| Formula | Symmetry | System | Theory | Remark | Nb local moment for q = -1 (PAW sphere) [μ_B] |
|---|---|---|---|---|---|
| rhombohedral LAO | R-3c | Nb_Al | DFT-r2SCAN | the spin is unsure | 1.70 |
| tetragonal ordered In0.5Al0.5P | P-4m2 | Nb_Al | DFT-r2SCAN | the spin is unsure | 1.60 |